Computed values

c-In2O3, Au_In defect, In site symmetry S6, defect charge 0, N_def = 1e20 cm^-3, temperature 300 K, relaxation-time approx. / PBEsol (partly with r2SCAN force constants) + T-matrix and Boltzmann transport (remark: the same calculation in r2SCAN missed its lab check) / frequency below which phonons carry 50% of the heat: 1.4 THz / phonon MFP Λ at κ_cum/κ_L = 50%: 120 nm
aqueous H2O2 oxidation of the Ge–H bond in the SiGe model cluster Ge(GeH3)(SiH3)2–H, concerted oxidation with 3 additional explicit waters, etchant concentration 1 mol L⁻¹ / PBE0-D3(BJ)/SMD//B3LYP-D4 (remark: this method missed its lab check; B3LYP-D4 and ωB97M-V disagree, so the saddle may be misplaced; ωB97M-V's barriers for Ge and SiGe are far above those from measured etch rates) / activation free energy at 25 °C (largest rise from the reactants or any earlier minimum): 123.3 kJ mol⁻¹ / log10 k (Eyring, per bond, k in s⁻¹, 25 °C, 1 M etchant): -8.8
SiH3Cl adsorbed on bare monoclinic ZrO2(-111), coverage 0.75 per nm², intact / HSE06-D3//r2SCAN+rVV10 (remark: not checked against measurements; at best metastable, as a reacted form is lower in r2SCAN+rVV10) / E_ads (negative for stable adsorption): -1.22 eV
NiSi2 (space group Fm-3m), lanthanum impurity atoms dissolved, rich limits from the elemental reference phases or the onset of spontaneous vacancy formation, neglecting secondary compound phases / PBEsol on r2SCAN geometries (remark: the same calculation in r2SCAN missed its lab check; this route is in doubt) / equilibrium E_a for Si-vacancy-assisted diffusion from the ground-state site, Ni-rich: -1.02 eV / equilibrium E_a for Si-vacancy-assisted diffusion from the ground-state site, Si-rich: -0.34 eV
gaseous RhCp(C2Me2), name: (2-butyne)(cyclopentadienyl)rhodium / G0W0@ωB97X-D3(BJ)//ωB97X-D3(BJ) (remark: not checked against measurements) / electron binding energy of occupied level 7, numbered downward from the highest with degenerate levels taken together: 10.7 eV / electron binding energy of occupied level 8, numbered downward from the highest with degenerate levels taken together: 10.8 eV / electron binding energy of occupied level 9, numbered downward from the highest with degenerate levels taken together: 13.2 eV / electron binding energy of occupied level 10, numbered downward from the highest with degenerate levels taken together: 13.2 eV / electron binding energy of occupied level 11, numbered downward from the highest with degenerate levels taken together: 13.8 eV / electron binding energy of occupied level 12, numbered downward from the highest with degenerate levels taken together: 14.1 eV
InGaZnO4 (space group P2/m), N_O-V_Zn, cation-ordered structure, O site coordinated by 2 Ga + 2 Zn, average distance 2.03 Å, total magnetic moment 0 μB for q = -1 and 1 μB for q = -2, metastable configuration for q = -1 / r2SCAN + one-dimensional multiphonon theory with HSE06 coupling (remark: one charge is never the lowest (negative U); a lower electronic state was found; such values missed their lab check badly, and real capture can be far faster) / electron trapping cross-section at 300 K, direct multiphonon mechanism, trap charge -1 before capture: 1.3e-22 cm²
gaseous SiCl4(PMe3), name: tetrachloro(trimethylphosphine)silicon / binary-encounter-Bethe (BEB) theory on G0W0 levels//ωB97X-D3(BJ) (remark: not checked against measurements) / electron energy at the ionization cross section maximum: 68 eV
the aqueous cleavage of the Si-O bond of SiF2-O in the ring SiF2O(SiH2O)3 (a cluster model of SiO2) by H3PO4, 3 further explicit waters, etchant at 1 mol/L, associative path / PBE0-D3(BJ)/SMD//B3LYP-D4 (remark: this method missed its lab check; a structure keeps a stray imaginary mode) / TS2 free energy referenced to the free reactants (H-transfer step, T = 25 °C): 53.5 kJ mol⁻¹
reaction Rh(MeCp)(chd)(g) + 63/2 H2O2(g) → Rh(s) + 12 CO2(g) + 39 H2O(g), chd: 1,3-cyclohexadiene / ωB97M-V with measured sublimation enthalpies (remark: this method missed its lab check) / reaction enthalpy at 298 K: -103.43 eV
2H-MoSe2, Ca_Mo defect / HSE (remark: a charge may not be stable; a further charge may be stable) / lowest stable net charge: -2 e
amorphous In-Ga oxide (In:Ga = 1:1), In atom (bonded to 6 O; 3.74 Å from the defect) at an O vacancy (charge 0; the missing O was bonded to 3 In and 1 Ga; nearest metals In at 1.6 Å, In at 2.0 Å, Ga at 2.4 Å, In at 2.4 Å and In at 3.7 Å) / LAK on r2SCAN geometries (remark: such values missed their lab check, which had only other elements; a learned potential made the glass) / quadrupole coupling constant C_Q of ¹¹⁵In: 323 MHz
a-Al2O3 with OH coverage of 7.2 nm⁻², Hf atom (bonded to 4 O, and to 3 O of the surface) of intact adsorbed Hf(OiPr)4, at a coverage of 0.45/nm² / r2SCAN+rVV10 (remark: one small patch, and a learned potential made the glass; the surface is metastable, as it has a lower form) / distance from Hf to its nearest bonded O neighbour: 1.93 Å / maximum bond distance r_max(Hf–O): 2.25 Å / shortest Hf–O bond length to the surface: 2.39 Å / maximum Hf–O bond distance to the substrate: 2.81 Å / Δz above the uppermost heavy atom of the adsorbate-free surface: 0.5 Å